First-principles data

1. ZnNi9O10 [P-1]: Boltzmann equation in the hybrid HSE06 (remark: without scattering by spins) κ_L,max/κ_L,min at room temperature (HSE06, BTE) 1.14, min. principal κ_L (300 K, BTE, HSE06) 18.70 W/mK, HSE06 lattice thermal conductivity κ_lat at room temperature, averaged over x, y and z 20.1 W/mK
2. Mg6ZnVO8 [P4/mmm, #123]: Boltzmann equation in the hybrid HSE06 (remark: without scattering by spins) κ_L,max/κ_L,min at room temperature (HSE06, BTE) 1.16, min. principal κ_L (300 K, BTE, HSE06) 20.03 W/mK, HSE06 lattice thermal conductivity κ_lat at room temperature, averaged over x, y and z 22.21 W/mK
3. KZnGa3P4 [P3m1, #156]: Boltzmann equation in the hybrid HSE06 (remark: k-mesh untested) κ_L,max/κ_L,min at room temperature (HSE06, BTE) 6.80, min. principal κ_L (300 K, BTE, HSE06) 1.43 W/mK, HSE06 lattice thermal conductivity κ_lat at room temperature, averaged over x, y and z 7 W/mK
4. Ba2NbVO6 [I4/mmm]: Boltzmann equation in the hybrid HSE06 (remark: without scattering by spins) κ_L,max/κ_L,min at room temperature (HSE06, BTE) 1.18, min. principal κ_L (300 K, BTE, HSE06) 5.93 W/mK, direction-averaged lattice thermal conductivity κ_lat at room temperature from the HSE06 phonon BTE 6.65 W/mK, directionally averaged HSE06 κ_L at room temperature with 50 nm grains 4 W/mK
5. Mg2MnNb2O8 [C2/c, #15]: Boltzmann equation in the hybrid HSE06 (remark: without scattering by spins) κ_L,max/κ_L,min at room temperature (HSE06, BTE) 1.59, min. principal κ_L (300 K, BTE, HSE06) 3.53 W/mK, HSE06 lattice thermal conductivity κ_lat at room temperature, averaged over x, y and z 4.3 W/mK